{"formula": "K2Cd3SnP4", "sg": "Cm", "case": "(010) surface, 4.3 Å film", "xc": "r2SCAN meta-GGA", "ionization energy [eV]": 3.47}
{"formula": "Y2Se3(10-11)", "sg": "R-3c, rhombohedral", "case": "film thickness 11.7 Å", "xc": "r2SCAN+rVV10", "ionization energy [eV]": 5.75}
{"formula": "AcTlI", "case": "sheet", "xc": "r2SCAN meta-GGA", "ionization energy [eV]": 4.01}
{"formula": "MgWO4", "sg": "C2/c, monoclinic", "case": "2D sheet, 2 layers thick", "xc": "rev-vdW-DF2", "ionization energy [eV]": 8.58}
{"formula": "VTeI", "sg": "P21/m", "case": "sheet, 1 layer", "xc": "HSE06+D3", "ionization energy [eV]": 5.64}
{"formula": "Rb2PdP2", "sg": "Cmcm", "case": "(100) surface, 13.0 Å film", "xc": "r2SCAN meta-GGA", "ionization energy [eV]": 2.23}
{"formula": "CaTaNO2(100)", "sg": "I4/mcm, tetragonal", "case": "film thickness 8.1 Å", "xc": "r2SCAN+D3(BJ)", "ionization energy [eV]": 5.22}
{"formula": "NaAuO2(100)", "sg": "Cmcm, orthorhombic", "case": "film thickness 9.0 Å", "xc": "DFT-LDA", "ionization energy [eV]": 4.86}
{"formula": "Cs2SrZn2Se4(010)", "sg": "C2/m, monoclinic", "case": "film thickness 8.4 Å", "xc": "MS0", "ionization energy [eV]": 4.25}
{"formula": "elpasolite Rb2NaNiF6(110)", "case": "film thickness 5.9 Å", "xc": "DFT (PBEsol)", "ionization energy [eV]": 5.60}
{"formula": "Tl2ZnF4(100)", "sg": "I4/mmm, tetragonal", "case": "film thickness 4.1 Å", "xc": "HISS", "ionization energy [eV]": 7.87}
{"formula": "CaV3O8(110)", "sg": "C2/m, monoclinic", "case": "film thickness 9.3 Å", "xc": "HSE06 hybrid DFT", "ionization energy [eV]": 6.65}